[hybrid DFT (HSE06)] NbMn8Ru3 [P3m1, #156]: electronic density of states near the Fermi level (within about 0.4 eV) = 0.731 states/eV per atom